Computed values

r2SCAN predicts that BiMg2VO6 [Cmcm, no. 63] (remark: has imaginary modes; without LO-TO splitting) has an ω_max(Γ) of 953 cm^-1.
r2SCAN predicts that half-Heusler TiIrSb (remark: without LO-TO splitting) has an ω_max(Γ) of 229 cm^-1.
r2SCAN+rVV10 gives CuGa3As2Te2 [P-4m2, no. 115] (remark: without LO-TO splitting) an ω_max(Γ) of 261 cm^-1.
r2SCAN+U predicts that BiCrGeO6 [P42nm, no. 102] (remark: without LO-TO splitting) has an ω_max(Γ) of 758 cm^-1.
r2SCAN+rVV10 gives C3H9AlCl3P [P21/m, no. 11] (remark: without LO-TO splitting) an ω_max(Γ) of 3141 cm^-1.
r2SCAN predicts that YAlTiO5 [Pbam, no. 55] (remark: without LO-TO splitting) has an ω_max(Γ) of 909 cm^-1.
r2SCAN predicts that SrSiF [R-3m, no. 166] (remark: without LO-TO splitting) has an ω_max(Γ) of 387 cm^-1.
r2SCAN gives KTeOF3 [P21] (remark: without LO-TO splitting) an ω_max(Γ) of 860 cm^-1.
r2SCAN predicts that BaSn(OH)6 [P21/c, no. 14] (remark: without LO-TO splitting) has an ω_max(Γ) of 3784 cm^-1.
r2SCAN+rVV10 predicts that NH4(HF)3F [R3c, no. 161] (remark: without LO-TO splitting) has an ω_max(Γ) of 3420 cm^-1.
r2SCAN+U gives orthorhombic FeGaO3 [Pna21] (remark: without LO-TO splitting) an ω_max(Γ) of 749 cm^-1.
r2SCAN+U predicts that alluaudite-type AgMn3(H2AsO4)(AsO4)2 (remark: without LO-TO splitting) has an ω_max(Γ) of 1935 cm^-1.